Computed values

| Compound | System | Functional | Remark | Result |
|---|---|---|---|---|
| amorphous HfO2 film surface with an areal OH density of 6.7/nm² | reaction Hf(NO3)4 → Hf(NO3)3* + NO3* at a full inhibitor layer of aniline (bound by aniline + OH* → C6H6N* + H2O; 4.2 per nm²), less one molecule per cell,, cell footprint 1.19 nm² | r²SCAN+rVV10 | not checked against measurements; from a constrained structure, not a true saddle; one patch of a glass that a learned potential made | transition-state energy (relative to the separated reactants) -0.51 eV; activation barrier (from the adsorbed state) 0.31 eV; shift of the transition-state energy by the inhibitor (inhibited less uninhibited surface, each at its best site) 1.77 eV |
| clean (111) surface of copper | reaction Mn(iPr-amd)2 → Mn(iPr-amd)* + iPr-amd* (Mn(iPr-amd)2 = bis(N,N'-diisopropylacetamidinato)manganese), cell footprint 1.48 nm² | optB88-vdW//r²SCAN+rVV10 | r2SCAN+rVV10 missed its lab check on barriers; from a constrained structure, not a true saddle | transition-state energy (relative to the separated reactants) -1.98 eV |
| bare (100) face of TiN | reaction [CH3O]* + Mo(cht)(CO)3 → [CH3O]Mo(cht)(CO)2* + CO (Mo(cht)(CO)3 = tricarbonyl(cycloheptatriene)molybdenum) at a full inhibitor layer of trimethoxy(propyl)silane (bound by Si(nPr)(OMe)3 → SiC5H13O2* + CH3O*; 1.7 per nm²), cell footprint 1.78 nm² | r²SCAN+rVV10 | not checked against measurements; a spectator ligand has slipped on or left its metal; an unconfirmed saddle | transition-state energy (relative to the separated reactants) 0.93 eV; activation barrier (from the adsorbed state) 2.01 eV |
| clean (0001) surface of ruthenium | reaction HfCl4 → HfCl3* + Cl* at a full inhibitor layer of CF3C2H4SH (bound by CF3C2H4SH → C3H4SF3* + ½ H2; 5.7 per nm²), cell footprint 1.57 nm² | r²SCAN+rVV10 | not checked against measurements; an inhibitor lifts off the surface, over an unknown barrier; includes a rearrangement of the surface; the inhibitors move aside, over an unknown barrier; the top may be a constrained point on the way into the layer | transition-state energy (relative to the separated reactants) 2.71 eV; shift of the transition-state energy by the inhibitor (inhibited less uninhibited surface, each at its best site) 5.53 eV |
| bare W(110) | reaction [C4H9S]* + MoO2Br2 → Br* + [C4H9S]MoO2Br* at a full inhibitor layer of butanethiol (bound by BuSH → C4H9S* + ½ H2; 6.1 per nm²), less one molecule per cell,, 1.48 nm² cell | optB88-vdW//r²SCAN+rVV10 | not checked against measurements; the reference layer relaxed to a lower form; the top may be a constrained point on the way into the layer | transition-state energy (relative to the separated reactants) -0.40 eV |
| CoSi2(111) (bare, Si-Co-Si termination) | reaction MoO2Cl2 → MoO2Cl* + Cl* at a full inhibitor layer of butanethiol (bound by BuSH → C4H9S* + H*; 3.6 per nm²), less one molecule per cell,, cell footprint 1.10 nm² | rev-vdW-DF2//r²SCAN+rVV10 | not checked against measurements | transition-state energy (relative to the separated reactants) -1.68 eV; activation barrier (from the adsorbed state) 0.29 eV; shift of the transition-state energy by the inhibitor (inhibited less uninhibited surface, each at its best site) 0.87 eV; reaction energy (from the separated reactants to the adsorbed products) -1.77 eV |
| amorphous SiO2 film surface with an areal OH density of 4.1/nm² | reaction O-H* + MoO2Cl2 → O-MoO2Cl* + HCl at a full inhibitor layer of (dimethylamino)dimethyl(3,3,3-trifluoropropyl)silane (bound by SiMe2(C2H4CF3)(NMe2) + H* → SiC5H10F3* + C2H7N; 2.1 per nm²), cell footprint 1.45 nm² | r²SCAN+rVV10 | not checked against measurements; an unconfirmed saddle; one patch of a glass that a learned potential made; the slab has a lower form | transition-state energy (relative to the separated reactants) 0.31 eV; activation barrier (from the adsorbed state) 0.86 eV |